1. FeAsO4 (Cmcm), ion: H, by: interstitial, directions: 1: a search for hops corrected in HSE06 (with a learned potential, which alone relaxed some or all structures) HSE06 diffusion barrier for interstitial hydrogen along the most favourable path 0.17 eV
2. sillimanite (Al2SiO5), ion: H, by: interstitial, directions: 1: a search for hops corrected in HSE06 (with a learned potential, which alone relaxed some or all structures) (remark: here with no correction for the supercell's size) HSE06 diffusion barrier for interstitial hydrogen along the most favourable path 0.22 eV
3. cubic BaSnO3 (Pm-3m), ion: H, by: interstitial, directions: 1: a search for hops corrected in HSE06 (with a learned potential, which alone relaxed some or all structures) HSE06 diffusion barrier for interstitial hydrogen along the most favourable path 0.42 eV
4. Ca2In2O5 (Pnma): HSE06 (on a learned potential's structures, which DFT didn't relax again where its forces were small, with any size correction from that potential's own relaxations, and in HSE06's lattice) HSE06 diffusion barrier for interstitial hydrogen along the most favourable path 0.48 eV
5. Sr6Cr2Ge3WO18 (P-3m1), ion: H, by: interstitial, directions: 1: a search for hops corrected in HSE06 (with a learned potential, which alone relaxed some or all structures) HSE06 diffusion barrier for interstitial hydrogen along the most favourable path 0.3 eV
6. GdAlO3 perovskite, ion: H, by: interstitial, directions: 1: a search for hops corrected in HSE06 (with a learned potential, which alone relaxed some or all structures) HSE06 diffusion barrier for interstitial hydrogen along the most favourable path 0.51 eV
7. Ba3ScHfZrO8F (Amm2): HSE06 (on a learned potential's structures, which DFT didn't relax again where its forces were small, with any size correction from that potential's own relaxations, and in HSE06's lattice) (remark: here with no correction for the supercell's size) HSE06 diffusion barrier for interstitial hydrogen along the most favourable path 0.54 eV
8. calcite-type FeBO3 (R-3c), ion: H, by: interstitial, directions: 1: a search for hops corrected in HSE06 (with a learned potential, which alone relaxed some or all structures) HSE06 diffusion barrier for interstitial hydrogen along the most favourable path 0.78 eV
9. Sr3MnGe2O9 (P-3m1), ion: H, by: interstitial, directions: 1: a search for hops corrected in HSE06 (with a learned potential, which alone relaxed some or all structures) HSE06 diffusion barrier for interstitial hydrogen along the most favourable path 0.34 eV
10. MgGeO3 (C2/m), ion: H, by: interstitial, directions: 1: a search for hops corrected in HSE06 (with a learned potential, which alone relaxed some or all structures) HSE06 diffusion barrier for interstitial hydrogen along the most favourable path 0.17 eV
11. Ba3In2WO9 (P-3m1), ion: H, by: interstitial, directions: 1: a search for hops corrected in HSE06 (with a learned potential, which alone relaxed some or all structures) HSE06 diffusion barrier for interstitial hydrogen along the most favourable path 0.31 eV
12. GaCrSiO5 (Pnma), ion: H, by: interstitial, directions: 1: a search for hops corrected in HSE06 (with a learned potential, which alone relaxed some or all structures) HSE06 diffusion barrier for interstitial hydrogen along the most favourable path 0.18 eV
13. Ba2ScZrO5F (P4mm), ion: H, by: interstitial, directions: 1: HSE06 (on a learned potential's structures, which DFT didn't relax again where its forces were small, with any size correction from that potential's own relaxations, and in HSE06's lattice) HSE06 diffusion barrier for interstitial hydrogen along the most favourable path 0.28 eV
14. BaCeO3 (Pnma), ion: H, by: interstitial, directions: 1: a search for hops corrected in HSE06 (with a learned potential, which alone relaxed some or all structures) (remark: here with no correction for the supercell's size) HSE06 diffusion barrier for interstitial hydrogen along the most favourable path 0.29 eV
15. pyrochlore Eu2Hf2O7, ion: H, by: interstitial, directions: 1: HSE06 (on a learned potential's structures, which DFT didn't relax again where its forces were small, with any size correction from that potential's own relaxations, and in HSE06's lattice) HSE06 diffusion barrier for interstitial hydrogen along the most favourable path 0.39 eV
16. GaVSiO5 (Pnma), ion: H, by: interstitial, directions: 1: HSE06 (on a learned potential's structures, which DFT didn't relax again where its forces were small, with any size correction from that potential's own relaxations, and in HSE06's lattice) HSE06 diffusion barrier for interstitial hydrogen along the most favourable path 0.18 eV
17. quartz-type GeO2, ion: H, by: interstitial, directions: 1: HSE06 (on a learned potential's structures, which DFT didn't relax again where its forces were small, with any size correction from that potential's own relaxations, and in HSE06's lattice) HSE06 diffusion barrier for interstitial hydrogen along the most favourable path 0.35 eV